Computed values

We ran HSE12 on AgCu7 in Cmmm and found that its density of states N(E) averaged over approximately EF ± 0.4 eV is 0.205 states/eV per atom.
When the (100) surface of LaTl5S4 in C2/m (16.6 Å film) is calculated with HISS, the VBM depth below vacuum is 5.31 eV.
We ran r²SCAN on the (110) surface of MoPtPdNi in P4mm (5.7 Å film) and found that its WF is 4.89 eV.
When RbNbS3 (010) in Cmc21 (film 12.2 angstroms in thickness) is calculated with optB88-vdW (remark: doubtful: it includes the strain energy of another functional's geometry), the surface energy γ is 0.31 J m-2.